First-principles data

According to r²SCAN, monoclinic ordered Ge₀.₇₅Si₀.₂₅ (C2/m) (+3% uniaxial strain along [001]) has a lowest q = 0 optical phonon frequency ν_opt (minus sign if imaginary) of 67.43 cm^-1.

According to EAM (force field), L1₀-ordered AuAg (+1.5% uniaxial strain along [100]) has a lowest q = 0 optical phonon frequency ν_opt (minus sign if imaginary) of 99.69 cm^-1.

According to PET-OMat-S (machine-learned potential), tetragonal TaRuRhAl (P4mm) has a lowest q = 0 optical phonon frequency ν_opt (minus sign if imaginary) of 117.7 cm^-1.

At the PET-MAD-S 1.6 (machine-learned potential) level, L10 NiZn (P4/mmm) (+3% biaxial strain in the (001) plane) shows a lowest q = 0 optical phonon frequency ν_opt (minus sign if imaginary) of 238.1 cm^-1.

According to PET-OMat-S (machine-learned potential), CoPdNi2Si8 (Cm) has a lowest q = 0 optical phonon frequency ν_opt (minus sign if imaginary) of 80.53 cm^-1.

According to SevenNet-0 (machine-learned potential), tetragonal TiSiC₂ (P4̄m2) has a lowest q = 0 optical phonon frequency ν_opt (minus sign if imaginary) of 252.7 cm^-1.

At the r²SCAN level, rutile SnO2 (P42/mnm) (-1% biaxial strain in the (110) plane) shows a lowest q = 0 optical phonon frequency ν_opt (minus sign if imaginary) of 105.2 cm^-1.

At the rVV10 level, PtOTe (P3m1) shows a lowest q = 0 optical phonon frequency ν_opt (minus sign if imaginary) of 95.32 cm^-1.

According to PET-OMat-S+D3(BJ) (machine-learned potential), hexagonal ZrSiC₂ (P6₃mc) has a lowest q = 0 optical phonon frequency ν_opt (minus sign if imaginary) of -25.16 cm^-1.

At the GGA-PBE level, Mg2Pt3Zn (R-3m) shows a lowest q = 0 optical phonon frequency ν_opt (minus sign if imaginary) of -25.17 cm^-1.

According to PET-MAD-S 1.6 (machine-learned potential), trigonal CsTlTiBr₆ (P3m1) has a lowest q = 0 optical phonon frequency ν_opt (minus sign if imaginary) of 19.91 cm^-1.

According to PET-OMat-S (machine-learned potential), an isolated sheet of ordered In₀.₅Ga₀.₅Se (+1.2% biaxial strain in its plane) has a lowest q = 0 optical phonon frequency ν_opt (minus sign if imaginary) of 42.38 cm^-1.

According to r²SCAN+D3(BJ), cubic strontium titanium trioxide (+4.5% biaxial strain in the (001) plane) has a lowest q = 0 optical phonon frequency ν_opt (minus sign if imaginary) of -285.6 cm^-1 and a mean high-frequency relative permittivity of 5.727. Experimentally, unstrained SrTiO3 (Pm-3m) has an electronic permittivity of 6.1 (refractive index squared).

At the GGA-PBEsol level, tetragonal ordered In₀.₅Al₀.₅P (P4̄m2) shows a lowest q = 0 optical phonon frequency ν_opt (minus sign if imaginary) of 96.49 cm^-1 and a mean high-frequency relative permittivity of 9.542.

According to PET-OMat-S (machine-learned potential), dhcp metallic silver has a lowest q = 0 optical phonon frequency ν_opt (minus sign if imaginary) of 47.92 cm^-1.

According to PET-OMat-S (machine-learned potential), orthorhombic Cs₄Sn₃S₃ (Fmm2) has a lowest q = 0 optical phonon frequency ν_opt (minus sign if imaginary) of -26.33 cm^-1.

At the GGA-PBEsol level, trigonal ordered Mg₀.₂₅Cd₀.₂₅Zn₀.₅S (P3m1) (+1% biaxial strain in the (0001) plane, other dimensions held) shows a lowest q = 0 optical phonon frequency ν_opt (minus sign if imaginary) of 39.12 cm^-1, a mean high-frequency relative permittivity of 5.535 and a long-wavelength index of refraction (isotropic average) of 2.353.

At the PBE+D3(BJ) level, orthorhombic ordered WS₀.₅Se₁.₅ (Pmn2₁) (-2.25% biaxial strain in the (001) plane, other dimensions held) shows a lowest q = 0 optical phonon frequency ν_opt (minus sign if imaginary) of 29.82 cm^-1.

According to EAM (force field), purple plague (gold dialuminide) (Fm3̄m) (-0.75% uniaxial strain along [001]) has a lowest q = 0 optical phonon frequency ν_opt (minus sign if imaginary) of 163.8 cm^-1.

At the rev-vdW-DF2 level, h-boron nitride (+0.8% uniaxial strain along [1-100]) shows a lowest q = 0 optical phonon frequency ν_opt (minus sign if imaginary) of 35.21 cm^-1.

At the GGA-PBEsol level, rhombohedral FeAlO₃ (R32) shows a lowest q = 0 optical phonon frequency ν_opt (minus sign if imaginary) of 208.5 cm^-1.

According to GGA-PBE, zinc-blende indium monophosphide (-3% biaxial strain in the (001) plane) has a lowest q = 0 optical phonon frequency ν_opt (minus sign if imaginary) of 291.5 cm^-1.

According to vdW-DF2, rock-salt lanthanum monoantimonide (+1% biaxial strain in the (001) plane) has a lowest q = 0 optical phonon frequency ν_opt (minus sign if imaginary) of 84.53 cm^-1.

At the SevenNet-0 (machine-learned potential) level, tetragonal Hf₂CoCu (P4/mmm) shows a lowest q = 0 optical phonon frequency ν_opt (minus sign if imaginary) of -34.59 cm^-1.

According to CHGNet 0.3.0 (machine-learned potential), YPt2 (Fd-3m) has a lowest q = 0 optical phonon frequency ν_opt (minus sign if imaginary) of -38.94 cm^-1.

According to PET-OMAD-S (machine-learned potential), monoclinic ordered MgSe₀.₄Te₀.₆ (C2/m) has a lowest q = 0 optical phonon frequency ν_opt (minus sign if imaginary) of 61.19 cm^-1.

At the DFT-LDA level, an isolated sheet of SnSSe (+3% biaxial strain in its plane) shows a lowest q = 0 optical phonon frequency ν_opt (minus sign if imaginary) of 137.7 cm^-1.

According to PET-MAD-S 1.6+D3(BJ) (machine-learned potential), trigonal Si₃As₄ (P31c) has a lowest q = 0 optical phonon frequency ν_opt (minus sign if imaginary) of 58.91 cm^-1.

According to GGA-PBEsol, rhombohedral ordered AlP₀.₅As₀.₅ (R3m) has a lowest q = 0 optical phonon frequency ν_opt (minus sign if imaginary) of 85.09 cm^-1.

According to GGA-PBE, α-disodium disulfide (P6̄2m) (remark: doubtful) has a lowest q = 0 optical phonon frequency ν_opt (minus sign if imaginary) of 62.17 cm^-1.

According to SevenNet-0+D3(BJ) (machine-learned potential), monoclinic Mg₂Cd₃Sn₃O₈ (C2) (remark: doubtful: it relaxed to a cell whose proportions differ from the given one's by over 8%) has a lowest q = 0 optical phonon frequency ν_opt (minus sign if imaginary) of -56.56 cm^-1.

According to EAM (force field), 4H-Cu (P63/mmc) has a lowest q = 0 optical phonon frequency ν_opt (minus sign if imaginary) of 75.73 cm^-1.